DFT results

Q: What does r2SCAN with HSE06's shift give for glassy Ge₂₂As₂₇Se₅₁ (at.%) (remark: a learned potential made the glass)?
A: The refractive index at 1550 nm is 2.850.